Computed values

Formula & Space group & Functional & net magnetization [Bohr magnetons per atom] \\
\hline
rhombohedral TaZrB$_2$N & R3m & r2SCAN & 0.0 \\
Li4IrPdPt2 & P-6m2 & r²SCAN+rVV10 & 0.0 \\
tetragonal AlRbAs$_2$ & P4$_2$/mnm & r²SCAN+rVV10 & 0.0 \\
C11b CuZr$_2$ & - & rev-vdW-DF2 & 0.0 \\
WTeO5 & Cc & r²SCAN+rVV10 & 0.0 \\
trigonal SnGaSbO$_6$ & P312 & HSE06 & 0.0 \\
Cs2MgCl4 & Pnma & r²SCAN+rVV10 & 0.0 \\
tetragonal La$_4$PSe$_3$ & I4/mmm & r²SCAN+rVV10 & 0.0 \\